- MnVF5 [C2/c], (001) surface, ending in half a plane of MnF over F, from the bulk band edges: r2SCAN+U EA 4.66 eV
- KAuS5 [Ibam], (100) surface, ending in 4 S over S, from the bulk band edges: r2SCAN EA 3.92 eV
- (1 1 0) skutterudite IrP3 surface, terminated by P over 2 P, from the bulk band edges: HSE06 EA 3.92 eV
- (1 0 -1) Ba3Si4P6 surface [P2_1/m], terminated by half a layer of Ba over Si, from the bulk band edges: r2SCAN EA 2.03 eV
- (1 0 1) Si2BP surface [I-42d], terminated by half a layer of Si over P, from the bulk band edges: HSE06 EA 4.44 eV
- (0 0 1) matlockite-type TbOCl surface, terminated by Cl over Tb, from the bulk band edges: HSE06 (remark: 4f levels left out) EA 1.95 eV
- (1 -1 1) C12H12BIN8Pb surface [P-1], terminated by H (out of BC3NH3) over C (out of C2N2H), H (out of NH), CH, H (out of PbCH2), half a layer of N, PbCH (out of PbCH2), C, C, N (out of NH), CN2H (out of C2N2H), NH, C2H, BC3NH2 (out of BC3NH3) and CN2H2I, from the bulk band edges: HSE06 EA 0.79 eV
- (10-12) AlInO3 surface [P6_3/mmc], terminated by half a layer of O over AlO, from the bulk band edges: r2SCAN EA 5.09 eV
- (01-12) TaSr3NaO6 surface [R-3c], terminated by half a layer of NaSr over O, from the bulk band edges: r2SCAN EA -1.18 eV
- CaAl2As2O7 [R32], (0001) surface, ending in half a plane of Ca over 3 O, from the bulk band edges: r2SCAN EA 0.83 eV
- (1 1 2) Zr3PbO8 surface [I-42m], terminated by 2 O over O, from the bulk band edges: r2SCAN EA 4.56 eV
- (0 0 1) HgCu2SiSe4 surface [I-42m], terminated by half a layer of Cu over 2 Se, from the bulk band edges: r2SCAN EA 4.55 eV
- (0 1 0) NbScSr2O6 surface [P2_1/c], terminated by 2 O over Sr2ScNbO2, from the bulk band edges: r2SCAN EA 3.06 eV
- (0 1 0) VNbO4 surface [C2/m], terminated by VNbO4 over VNbO4, from the bulk band edges: HSE06 EA 3.06 eV
- (1 1 0) Al2Ba2S5 surface [C2/c], terminated by S over Ba, from the bulk band edges: HSE06 EA 1.73 eV
- (1 0 1) NiMg2O3 surface [Immm], terminated by MgO over NiO, from the bulk band edges: r2SCAN+U EA 0.97 eV